With r2SCAN, we obtain for ruthenium (space group Fm3̄m, no. 225) ([110] compression with full transverse and shear relaxation) (remark: past the first instability in r2SCAN) an ε_trans along [001] at ε_axial = −8% of 4.2 %, an ε_trans along [001] at ε_axial = −10% of 5.6 %, an ε_trans along [001] at ε_axial = −12% of 7.0 %, an ε_trans along [001] at ε_axial = −14% of 8.8 %, an ε_trans along [001] at ε_axial = −14.7% of 10.2 % and an ε_trans along [001] at ε_axial = −15.4% of 11.4 %.